Calculated properties

## Nb2FePd intermetallic (P4/mmm, no. 123)
vdW-DF3-opt2 results
DOS near E_F (about ±0.4 eV): 0.921 states/eV per atom

## 1T-niobium disulphide
r2SCAN meta-GGA results
DOS near E_F (about ±0.4 eV): 0.523 states/eV per atom

## Pd2NiAu intermetallic (P4/mmm, no. 123), Ag_Au defect, 25% Ag substitution
WC results
DOS near E_F (about ±0.4 eV): 1.086 states/eV per atom
DOS spin polarization near E_F: -57.00 %
net spin magnetic moment per cell: 5.615 Bohr magnetons
maximum local spin moment: 0.910 Bohr magnetons

## L12-ordered CrPt3, Ag_Pt defect, 1/24 substitution
GGA-PBEsol results
DOS near E_F (about ±0.4 eV): 1.043 states/eV per atom
DOS spin polarization near E_F: 63.00 %
net spin magnetic moment per cell: 21.14 Bohr magnetons
maximum local spin moment: 2.746 Bohr magnetons

## Ti2NbZn intermetallic (P4/mmm, no. 123)
rev-vdW-DF2 results
DOS near E_F (about ±0.4 eV): 1.064 states/eV per atom

## Be17Ta2 intermetallic (R-3m, no. 166)
HISS results
DOS near E_F (about ±0.4 eV): 0.140 states/eV per atom

## MgNi2 intermetallic (Fd-3m, no. 227), Ag_Ni defect, 1/16 substitution
GGA-PBEsol results
DOS near E_F (about ±0.4 eV): 0.898 states/eV per atom

## Zr2WMoS8 (Pmm2)
OFR2 results
DOS near E_F (about ±0.4 eV): 0.554 states/eV per atom

## Ti4W4C5 (R3m), O substituting for C (site 2 of 3), 1 in 10
vdW-DF2 results
DOS near E_F (about ±0.4 eV): 0.581 states/eV per atom

## Mg4Au5Al intermetallic (P4/mmm, no. 123), neutral v_Au defect (site 1 of 3), 40 atoms/cell
r2SCAN meta-GGA results
remark: doubtful
DOS near E_F (about ±0.4 eV): 0.249 states/eV per atom

## Sc5CSe4 (I4/m, no. 87), P_Se defect, 1/12 substitution
HISS results
DOS near E_F (about ±0.4 eV): 0.330 states/eV per atom

## Ti5Pd (Cmmm), W substituting for Ti (site 3 of 3), 10% W
TM results
DOS near E_F (about ±0.4 eV): 1.248 states/eV per atom

## Ca2LaIn9 intermetallic (P4/mmm, no. 123), Zn_In defect (site 4 of 4), 1/18 substitution
BEEF-vdW results
DOS near E_F (about ±0.4 eV): 0.519 states/eV per atom

## Sr2Au3AgGa4 (C222), Cu substituting for Au (5-fold site), 1 in 9
GGA-PBEsol results
DOS near E_F (about ±0.4 eV): 0.451 states/eV per atom

## platinum silver fluoride PtAgF6 (R-3, no. 148)
r2SCAN meta-GGA results
DOS near E_F (about ±0.4 eV): 0.697 states/eV per atom

## MoNi2Cu intermetallic (P4/mmm, no. 123), Zn_Ni defect, 1/16 substitution
HSE06 hybrid DFT results
DOS near E_F (about ±0.4 eV): 0.471 states/eV per atom

## ordered Ag2Te0.5Se2.5 (I4/m, no. 87)
BEEF-vdW results
DOS near E_F (about ±0.4 eV): 0.502 states/eV per atom

## ordered Ba0.75Sr0.25Mg2 (R3m, no. 160), Ca_Mg defect (site 4 of 4), 1/32 substitution
r2SCAN meta-GGA results
DOS near E_F (about ±0.4 eV): 0.840 states/eV per atom

## vanadium niobium oxide VNbO4 (Pmma, no. 51)
GGA-PBEsol results
DOS near E_F (about ±0.4 eV): 0.458 states/eV per atom
DOS spin polarization near E_F: 40.32 %
maximum local spin moment: 1.121 Bohr magnetons

## radium arsenide RaAs3 (C2/m, no. 12), Cs_Ra defect, 1/8 substitution
r2SCAN+SOC results
DOS near E_F (about ±0.4 eV): 0.122 states/eV per atom

## L21 TaCo2Al, Zn_Co defect, 1/16 substitution
MS-PBEl results
remark: doubtful: the average over energy may be far from the value at the Fermi level itself, and can even change the other way
DOS near E_F (about ±0.4 eV): 0.242 states/eV per atom
DOS spin polarization near E_F: 59.55 %

## hafnium zirconium niobium sulfide Hf2ZrNbS8 (P-3m1, no. 164), Sb_S defect (site 1 of 4), 1/24 substitution
rVV10 results
DOS near E_F (about ±0.4 eV): 0.340 states/eV per atom

## Ge3C2 (I-4m2, no. 119)
r2SCAN meta-GGA results
DOS near E_F (about ±0.4 eV): 0.066 states/eV per atom

## TaW2Mo2 intermetallic (R-3m, no. 166), Ti_W defect, 1/14 substitution
r2SCAN meta-GGA results
DOS near E_F (about ±0.4 eV): 0.431 states/eV per atom

## Cu3AsSe4 (I-42m, no. 121)
AM05 results
DOS near E_F (about ±0.4 eV): 0.388 states/eV per atom

## L12 VCo3, Bi_V defect, 1/8 substitution
r2SCAN meta-GGA results
DOS near E_F (about ±0.4 eV): 0.869 states/eV per atom

## CaMgAl4 intermetallic (F-43m, no. 216)
OFR2 results
DOS near E_F (about ±0.4 eV): 0.471 states/eV per atom

## zirconium titanium niobium nitride Zr2Ti3NbN6 (Pm, no. 6)
OFR2 results
DOS near E_F (about ±0.4 eV): 0.400 states/eV per atom

## TiPd4Au3 intermetallic (I4/mmm, no. 139), neutral H_i defect, 32 atoms/cell
optPBE-vdW results
DOS near E_F (about ±0.4 eV): 0.513 states/eV per atom

## Ag2Sn (C2/m), Si substituting for Sn, 1 in 12
HSE06 hybrid DFT results
DOS near E_F (about ±0.4 eV): 0.284 states/eV per atom

## tantalum molybdenum nitride TaMoN (P4/nmm, no. 129), Sc_Ta defect, 1/8 substitution
r2SCAN-L results
DOS near E_F (about ±0.4 eV): 0.271 states/eV per atom

## NbO (niobium monoxide) (Pm-3m, no. 221), Rh_Nb defect, 16.7% Rh substitution
HSE06 hybrid DFT results
DOS near E_F (about ±0.4 eV): 0.158 states/eV per atom